Q: What does HSE06 give for a Fe<sub>In</sub> center in bixbyite indium oxide (charge 0, spin 5/2, on the In site with 6 O at a mean 2.19 Å, about C2 symmetry, nucleus: In with 6 O at 2.12 to 2.24 Å, 3.35 Å from the atom with the most spin, mean of 2 alike) (remark: the isotropic part lacks core polarization)?
A: The principal ¹¹⁵In hyperfine coupling constant of smallest magnitude is -0.61 MHz, the intermediate-magnitude principal value of the ¹¹⁵In hyperfine tensor is -1.77 MHz and the principal ¹¹⁵In hyperfine coupling constant of largest magnitude is -2.17 MHz.